Task: estimate the rev-vdW-DF2 result for SiCl2F2 adsorbed on the Ni/Si termination of NiSi(111) (remark: this method missed its lab check on binding energies).
Answer: adsorption free energy in the harmonic approximation at 200 °C and 10 Pa 0.86 eV, adsorption free energy in the harmonic approximation at 300 °C and 10 Pa 1.10 eV and adsorption free energy in the harmonic approximation at 400 °C and 10 Pa 1.33 eV

Task: estimate the optB88-vdW//rev-vdW-DF2 result for RuO3 adsorbed on the Ru (10-11) facet (remark: the same calculation in rev-vdW-DF2 missed its lab check on binding energies).
Answer: adsorption free energy in the harmonic approximation at 200 °C and 10 Pa -4.12 eV, adsorption free energy in the harmonic approximation at 300 °C and 10 Pa -3.82 eV and adsorption free energy in the harmonic approximation at 400 °C and 10 Pa -3.53 eV

Q: What does optB88-vdW//rev-vdW-DF2 give for Al(Me-amd)(C2H5)2 adsorbed on Al/Co-terminated CoAl(110) (Me-amd: N,N'-dimethylacetamidinate) (remark: the same calculation in rev-vdW-DF2 missed its lab check on binding energies)?
A: The adsorption free energy in the harmonic approximation at 200 °C and 10 Pa is -0.25 eV, the adsorption free energy in the harmonic approximation at 300 °C and 10 Pa is 0.10 eV and the adsorption free energy in the harmonic approximation at 400 °C and 10 Pa is 0.45 eV.

Q: What does rev-vdW-DF2 give for Si3H8 on Si-terminated tetragonal WSi2(112) (remark: this method missed its lab check on binding energies)?
A: The adsorption free energy in the harmonic approximation at 200 °C and 10 Pa is 0.68 eV, the adsorption free energy in the harmonic approximation at 300 °C and 10 Pa is 0.92 eV and the adsorption free energy in the harmonic approximation at 400 °C and 10 Pa is 1.16 eV.